Computed values

[r2SCAN+SOC] Mo1 V5 (space group P4/mmm): V/N = 13.6 Å³/atom
[vdW-DF-C09] TaRu3 (space group P63/mmc): V/N = 14.4 Å³/atom